{"compound": "AuHg3", "space_group": "Pm-3m", "method": "PBE+D3(BJ)", "density of states within about 0.2 eV of the Fermi level [states/eV per atom]": 0.416}